Formula; Theory; Remark; Result
Im-3m Ta(110) on Cmcm DyCl3(010); r2SCAN+rVV10 with HSE06 band edges; "this method failed a lab check: a barrier's change between two metals on one substrate; 4f levels left out"; "electron barrier 0.231 eV; hole barrier 4.55 eV"
WSi2/InGaAs2(001) Schottky contact; r2SCAN with HSE06 band edges; "this method failed a lab check: a barrier's change between two contacts on one III–V crystal; this method failed a lab check: a barrier's change between two nitrides or other such compounds on Si or Ge"; "electron barrier -0.0250 eV; hole barrier 0.544 eV"
Pnma PtSi(011) on R-3m RbSmSe2(11-20); r2SCAN+rVV10 with HSE06 band edges; "this method failed a lab check: a barrier's change between two metals on one substrate; 4f levels left out"; "electron barrier 0.855 eV; hole barrier 1.66 eV"
Pm-3m Pd3Sn(100) on Fd-3m Ge(100); r2SCAN+rVV10 with HSE06 band edges; this method failed a lab check: a barrier's change between two metals on one substrate; "electron barrier 0.577 eV; hole barrier 0.0938 eV"
interface between Ir(111) and Ti-terminated orthorhombic perovskite-type CaTiO3(010); r2SCAN+rVV10 with HSE06 band edges; -; electron barrier 0.911 eV
P63/mmc Zr(10-10) on I41/amd ThSiO4(110); r2SCAN+rVV10 with HSE06 band edges; this method failed a lab check: a barrier's change between two metals on one substrate; "electron barrier 1.78 eV; hole barrier 5.03 eV"
P4/mmm FePt(100) on P21/c LaTaO4(001); r2SCAN+rVV10 with HSE06 band edges; this method failed a lab check: a barrier's change between two metals on one substrate; "electron barrier 0.529 eV; hole barrier 4.47 eV"
single-layer ZrSe2 supported on VSe2; r2SCAN+rVV10 with HSE06 band edges; this method failed a lab check: a barrier's change between two contacts, against spectra; "electron barrier 0.349 eV; hole barrier 0.693 eV"